{"compound": "ordered Ge0.5Si3.5C", "space_group": "R3m, #160", "method": "DFT (r2SCAN)", "atomic volume [Å^3/atom]": 16.4}
{"compound": "MgLa2SiS6", "space_group": "R-3", "method": "DFT (PBEsol)", "atomic volume [Å^3/atom]": 20.2}
{"compound": "Mg2NbO3", "space_group": "C2/m", "method": "DFT (PBEsol)", "remark": "doubtful: it relaxed to a cell whose proportions differ from the given one's by over 8%", "computed E_gap [eV]": 0.00}
{"compound": "plutonium palladium carbide (PuPd3C)", "space_group": "Pm-3m, #221", "method": "DFT (LDA)", "average DOS within approximately ±0.2 eV of the Fermi level [states/eV per atom]": 2.863, "spin polarization ratio near the Fermi energy [%]": 75.61, "maximum atom-resolved spin moment [Bohr magnetons]": 4.863}
{"compound": "Pt-Pd-Ni compound PtPd3Ni4", "space_group": "I4/mmm, #139", "system": "-3% biaxial strain in the (001) plane", "method": "TM", "average DOS within approximately ±0.2 eV of the Fermi level [states/eV per atom]": 1.305, "spin polarization ratio near the Fermi energy [%]": -71.62, "maximum atom-resolved spin moment [Bohr magnetons]": 0.794}
{"compound": "Ga4NPAs2", "space_group": "P3m1, #156", "method": "DFT (r2SCAN)", "atomic volume [Å^3/atom]": 19.2}
{"compound": "Sr5Se2S2Te", "space_group": "Immm", "method": "GAM", "remark": "doubtful", "average electron effective mass [m0]": 0.45}
{"compound": "nickelous oxide", "space_group": "I4/mmm, #139", "system": "spins up-up-down", "method": "PBEsol+U+SOC", "remark": "doubtful", "relative energy E_rel (ferromagnetic start = 0) [meV per Ni atom]": -60.23}
{"compound": "uranium copper arsenide (UCu2As2)", "space_group": "P-3m1, #164", "method": "MS-B86bl", "heat of formation [eV/atom]": -0.30}
{"compound": "IrNi3Ge2Si2", "space_group": "Amm2, #38", "method": "DFT (r2SCAN)", "atomic volume [Å^3/atom]": 12.8}
{"compound": "Hf-Li-Ni-Al compound Hf2LiNi3Al2", "space_group": "P3m1, #156", "system": "on the lattice of Hf2PdNi3Al2", "method": "optPBE-vdW", "average DOS within approximately ±0.2 eV of the Fermi level [states/eV per atom]": 0.631}
{"compound": "ordered Mg0.2Cd0.8S0.8Se0.2", "space_group": "Imm2, #44", "method": "DFT (r2SCAN)", "average electron effective mass [m0]": 0.17}